{"formula": "Na₂MnS₂", "sg": "#72", "xc": "GGA-PBEsol", "remark": "not the ground state", "ΔEf [eV/atom]": -0.85}
{"formula": "TlPbCl₃", "sg": "#62", "xc": "PET-MAD-S 1.6 (machine-learned potential)", "ΔEf [eV/atom]": -1.34}
{"formula": "Hf₃Sn", "sg": "#63", "xc": "optPBE-vdW", "remark": "doubtful: it includes the strain energy of another functional's geometry", "ΔEf [eV/atom]": -0.20}
{"formula": "Ta4Al2CN", "sg": "P-31m", "xc": "GGA-PBEsol", "ΔEf [eV/atom]": -0.65}
{"formula": "NbPt", "sg": "#62", "xc": "OFR2", "remark": "doubtful: it includes the strain energy of another functional's geometry", "ΔEf [eV/atom]": -0.58}
{"formula": "Mn₃NiAl₄", "sg": "#12", "xc": "GGA-PBEsol", "ΔEf [eV/atom]": -0.33}
{"formula": "WSnS2Se2", "sg": "P-3m1", "xc": "rev-vdW-DF2", "ΔEf [eV/atom]": -0.35}
{"formula": "Y₄NiGa₃", "sg": "#44", "xc": "SevenNet-l3i5 (machine-learned potential)", "ΔEf [eV/atom]": -0.59}
{"formula": "Mn₃Al₄", "sg": "#71", "xc": "MACE-MPA-0 (machine-learned potential)", "ΔEf [eV/atom]": -0.15}
{"formula": "Ag₃CrF₇", "sg": "#8", "xc": "r²SCAN", "remark": "doubtful: it includes the strain energy of another functional's geometry", "ΔEf [eV/atom]": -1.90}
{"formula": "monoclinic NaSbS₂", "sg": "#15", "case": "initial symmetry C2/c", "xc": "r²SCAN", "ΔEf [eV/atom]": -0.82}
{"formula": "RbK4CuAs2", "sg": "R-3m", "xc": "PET-MAD-S 1.6 (machine-learned potential)", "ΔEf [eV/atom]": -0.47}